First-principles data

Co1 H6 Na1 Pb1 in Cm by optB86b-vdW (remark: doubtful) -> direction-averaged hole mass m$_h$ (harmonic mean) 1.592 m_0
F8 Tl1 V1 in Amm2, -1% axial strain in the [001] direction by GW (G0W0 from r2SCAN) -> calculated lowest direct band-gap energy E$_{dir}$ 4.916 eV